Task: estimate the r²SCAN on HSE06 geometries result for the Sr_Zr defect in m-zirconium(IV) oxide (charge -1, spin 1/2, about C1 symmetry, nucleus: Zr with 7 O at 2.03 to 2.32 Å, 3.92 Å from the atom with the most spin) (remark: this charge is never the stable one; the isotropic part is numerically unsure by about 3 MHz; the isotropic part lacks core polarization; in a test radical the isotropic part was over 25% off the all-electron value).
Answer: isotropic ⁹¹Zr hyperfine coupling a -6.66 MHz

Q: What does DD-PBE0 on HSE06 geometries give for the Ag_Hf defect in ordered Hf0.5Zr0.5O2 [Pc] (polar orthorhombic phase, Hf and Zr in alternate (001) planes, charge +1, spin 1, about C1 symmetry, nucleus: Zr with 7 O at 2.02 to 2.26 Å, 4.37 Å from the atom with the most spin) (remark: hardly checked against measurements for such a metal; a lower, rearranged state exists; the isotropic part is numerically unsure by about 3 MHz; the isotropic part lacks core polarization)?
A: The isotropic ⁹¹Zr hyperfine coupling a is 6.37 MHz.